Computed values

Compound, Symmetry, Case, Method, Remark, Result
β-gallia, -, "Mg_Ga-Al_Ga pair, charge +1, spin 1, on the Ga site with 6 O at a mean 2.00 Å and the Ga site with 6 O at a mean 2.00 Å, about C1 symmetry, nucleus: Ga with 6 O at 1.93 to 2.11 Å, 2.11 Å from the atom with the most spin", r2SCAN on HSE06 geometries, -, quadrupole coupling eQVzz/h of ⁶⁹Ga 17.8 MHz; net spin on the atom (in its Voronoi cell) -0.007 electrons
amorphous In-Ga-Zn-O (In:Ga:Zn = 10:1:1), -, "O atom (bonded to 3 In; 3.91 Å from the defect) at an O vacancy holding one H (charge -1; as H on metal; the missing O was bonded to 3 In and 1 Ga; nearest metals In at 1.8 Å, Ga at 1.9 Å, In at 2.4 Å, In at 2.8 Å and In at 3.4 Å)", HSE06 on r2SCAN geometries, "such values missed their lab check; a learned potential made the glass; it may ionize in a larger cell; metals trap two of the electrons, and in HSE06 such forms are almost never as stable as charge +1", quadrupole coupling C_Q of ¹⁷O 5.57 MHz
amorphous ternary oxide containing gallium and zinc in a mole ratio of 1 to 2, -, "O atom (bonded to 1 Ga and 3 Zn; 2.87 Å from the defect) at an O vacancy holding two H (charge 0; as two H on metals; the missing O was bonded to 1 Ga and 3 Zn; nearest metals Ga at 1.8 Å, Zn at 2.1 Å, Zn at 2.2 Å, Zn at 3.1 Å and Zn at 3.2 Å)", r²SCAN, such values missed their lab check; a learned potential made the glass; includes a lasting rearrangement of the glass, quadrupole coupling C_Q of ¹⁷O -2.97 MHz; field-gradient asymmetry η 0.82
GaN (gallium(III) nitride), -, "Hg_Ga, charge +1, spin 1, about Cs symmetry, nucleus: Ga with 4 N at 1.93 to 1.94 Å, 1.94 Å from the atom with the most spin, mean of 2 alike", HSE06, -, quadrupole coupling eQVzz/h of ⁶⁹Ga 11.8 MHz; field-gradient asymmetry η 0.41; net spin on the atom (in its Voronoi cell) -0.005 electrons; net s spin on the atom (in its PAW sphere) -0.005 electrons; net p spin on the atom (in its PAW sphere) -0.008 electrons; net d spin on the atom (in its PAW sphere) 0.008 electrons
"MgCp2 adsorbed on hydroxylated bixbyite In2O3(111), with 3.4 bridging OH per nm²", -, "molecular adsorption, coverage 0.56 nm⁻²", r2SCAN+rVV10, "partly dissociated, with a bond stretched by over 18%; a bond of the surface opens", net Bader charge on the adsorbate 0.18 e; vacuum level shift on adsorption 0.39 eV
Cr at the Σ11 (113)[1-10] symmetric tilt grain boundary in bcc Mo, -, one segregated atom for every 0.99 nm² of boundary, PBEsol, only its sign in r2SCAN was checked against measurements, Rice-Wang change in the work of separation per solute atom (negative if embrittling) (solute at its most stable site on either fracture surface) 0.87 eV
Au (gold), "Fm-3m, No. 225", "Mo solute substituting for Au at the 60° dislocation with Burgers vector 1/2⟨110⟩, Burgers vector b = 1/2⟨110⟩, ξ = ⟨110⟩, glide on (111), linear defect density of 1 per 8.7 Å", r2SCAN on PBEsol geometries, "this method missed its lab check in other metals; relaxed with another moment than this method's; only the best place tried, as it's hardly bound or is repelled", binding energy to the dislocation (positive if they attract) -0.07 eV
the gas-phase dissociative electron attachment e⁻ + YCl3(py) → YCl3⁻ + pyridine, -, py: pyridine, r2SCAN-D4//ωB97X-D3(BJ), not checked against measurements, thermochemical threshold energy at 0 K 0.03 eV
an N vacancy with added H near the interface of Si3N4 on the polar faces of Al0.25Ga0.75N, -, "1.2 Å into the amorphous Si3N4 from interface 1, the metal face, (0001), of Al0.25Ga0.75N against Si3N4", r²SCAN, one site in one model; one charge is only metastable; the glass itself may hold the carrier; the passivant doesn't stay bonded at the defect; its depth differs with its charge; the same calculation in HSE06 missed its lab check, transition level above valence band of Al0.25Ga0.75N (+4/+3) 0.16 eV; transition level above valence band of Al0.25Ga0.75N (+4/+2) 0.02 eV; transition level above valence band of Al0.25Ga0.75N (+3/+2) -0.11 eV
amorphous ternary oxide containing gallium and zinc in a mole ratio of 2 to 1, -, "O atom (neighbours Ga at 1.90 Å (which has 4 O), Ga at 1.91 Å (5 O), Ga at 1.94 Å (3 O); 3.02 Å from the defect) at an O vacancy holding one H (charge 0; as H on metal; the missing O was bonded to 2 Ga and 2 Zn; nearest metals Zn at 1.9 Å, Ga at 2.0 Å, Zn at 2.4 Å, Ga at 2.4 Å and Zn at 3.4 Å)", LAK on r2SCAN geometries, not checked against measurements; a learned potential made the glass; it may ionize in a larger cell; this form is never the stable one in HSE06, isotropic ¹⁷O hyperfine coupling -102 MHz; principal ¹⁷O hyperfine value (smallest in size) -94.0 MHz; principal ¹⁷O hyperfine value (middle in size) -94.0 MHz; principal ¹⁷O hyperfine value (largest in size) -118 MHz
"MeOH adsorbed on TiN(111), with a full layer of F in the places of the next N", -, "molecular adsorption, coverage 1.08 nm⁻²", vdW-DF2, not checked against measurements; an idealized termination, adsorption energy (negative if bound) -0.22 eV
bulk PbF2, Fm-3m, etch reaction PbF2(s) + pyridine(g) → PbF2(py)(g) (py = pyridine), HSE06-D3(BJ)//r2SCAN+rVV10, only r2SCAN+rVV10 has a lab check's verdict, overall reaction energy per atom removed 1.53 eV